DFT results

formula, case, theory, remark, "Q_Bader(Sn), q = +1 [e]", "Q_Bader(Sn), q = -1 [e]"
orthorhombic Sb2Se3, "substitutional tin on the antimony site, substitutional on Wyckoff letter c (multiplicity 4), selenium coordination number 5, mean neighbour distance 2.84 Å", r²SCAN+rVV10, this charge state isn't settled, 1.27, 0.93